Computed values

orthorhombic CoP
functional: PBE
net moment: 0.00 μB per atom

tetragonal CsFeCoAs₂ (P4/nmm, no. 129)
functional: r2SCAN
net moment: 0.00 μB per atom

cubic Sr₂LuNbO₆ (Fm3̄m, no. 225)
functional: r2SCAN
net moment: 0.00 μB per atom

tetragonal HgBeCrF₄ (P4/n, no. 85)
functional: r2SCAN
net moment: 0.00 μB per atom